{"formula": "amorphous SiO2 with 4.1 OH per nm²", "case": "C atom (in C4H12N, which has no bond to the surface; bonded to 3 H and C; 2.0 Å below the adsorbate-free surface's top heavy atom) of reacted HNEt2 (turned into C4H12N (with H from the slab, with no bond to the surface)), coverage 0.69 per nm²", "xc": "r²SCAN on r²SCAN+rVV10 geometries", "remark": "one small patch, and a learned potential made the glass; the surface is metastable, as it has a lower form; other products may be lower", "C Bader charge (ground state) [e]": -0.05, "QTAIM charge of C in the presence of the core hole, including the hole's charge [e]": -1.15, "adsorbate's uptake of Bader electrons in response to core ionisation (overstates the charge transfer)": 0.08}
{"formula": "low-density amorphous structure of InGaZnO4 at 4.75 grams per cubic centimetre", "case": "O atom (neighbours Ga at 1.89 Å (which has 4 O), In at 2.10 Å (5 O), In at 2.11 Å (4 O); 3.02 Å from the defect) at an O vacancy (charge +1; the missing O was bonded to 1 In and 2 Ga; nearest metals In at 1.8 Å, Ga at 1.8 Å, Ga at 2.8 Å, Ga at 3.2 Å and Zn at 3.6 Å)", "xc": "r2SCAN", "remark": "not checked against measurements; a learned potential made the glass; this form is never the stable one in HSE06", "¹⁷O isotropic hyperfine coupling constant [MHz]": -80.0, "¹⁷O hyperfine principal value (smallest in magnitude) [MHz]": -69.0, "intermediate-magnitude ¹⁷O A-tensor principal component [MHz]": -70.0, "¹⁷O hyperfine tensor eigenvalue of greatest magnitude [MHz]": -101}
{"formula": "elemental ruthenium", "sg": "Fm-3m", "case": "substitutional Li on the Ru site at the (111) intrinsic stacking fault", "xc": "PBEsol on rescaled r²SCAN geometries (VASP)", "remark": "not checked against measurements", "E_seg at the site nearest the fault plane, negative for binding [eV]": 0.172, "E_seg at the most stable site near the fault, negative for binding [eV]": -0.099}
{"formula": "P at the Σ3 (112)[1-10] symmetric tilt grain boundary (coherent twin) in bcc Mo", "case": "substituting for Mo, 8.22 solute atoms per nm²", "xc": "r2SCAN", "remark": "the solute changed the boundary's structure", "smallest distance between an phosphorus atom and any molybdenum atom [angstrom]": 2.51, "minimum P-P distance [angstrom]": 2.73, "Bader charge of the P solute [e]": -0.82, "GB expansion along the plane normal, referenced to the clean GB [angstrom]": -0.36}
{"formula": "hydroxylated monoclinic HfO2(-111) surface (2.3 terminal OH/nm², 2.3 bridging OH/nm²)", "case": "C atom (in C6H17HfN2; bonded to 2 H, N and C; one of 2 alike) of the adsorbed product of the step O-Hf(NEtMe)3* → O-HfH(NEtMe)2* + MeN=CHMe (earlier: Hf(NEtMe)4 binds at O-H and loses NEtMe as HNEtMe), θ = 0.76 nm⁻²", "xc": "r²SCAN ΔSCF on r²SCAN+rVV10 geometries", "remark": "not checked against measurements; the product may have lower forms", "C 1s core-level shift with respect to C bound to 2 H, N and C in gaseous TEMAH [eV]": -0.18, "initial-state part of the C 1s shift (relative to C bonded to 2 H, N and C in gaseous Hf(NEtMe)4) [eV]": 0.52, "final-state (screening) part of the C 1s shift (relative to C bonded to 2 H, N and C in gaseous Hf(NEtMe)4) [eV]": -0.70}